DFT results

* CoAl (R-3m): PBEsol heat of formation -0.25 eV/atom; vs experiment: CoAl (Pm-3m): formation enthalpy -108 kJ/mol
* Ti2IrPtSi4 (Pm): PBE heat of formation -0.53 eV/atom
* TiAl2 (I4/mmm): LDA heat of formation -0.26 eV/atom
* ScY2Al3N6 (P3m1): MACE-MPA-0 (machine-learned potential) heat of formation -1.30 eV/atom
* CrNbS2O10 (P4): LAK (remark: doubtful: it includes the strain energy of another functional's geometry) heat of formation -1.93 eV/atom
* In2B2P3As (Pmm2): PET-MAD-S 1.6 (machine-learned potential) heat of formation -0.01 eV/atom
* HfZrIn6 (I4mm): RPBE (remark: doubtful: it includes the strain energy of another functional's geometry) heat of formation -0.06 eV/atom
* SbTaH8 (Pmmm): PBE+D3(BJ) heat of formation 0.32 eV/atom
* Tb6Co2Sn (Immm): PBE heat of formation -0.32 eV/atom
* Li2GeO3 (Cmc2_1): PBEsol heat of formation -2.05 eV/atom
* GeBi2S2Te2 (Imm2): PBEsol heat of formation -0.14 eV/atom
* Al8P3NAs4 (R3m): PBEsol heat of formation -0.48 eV/atom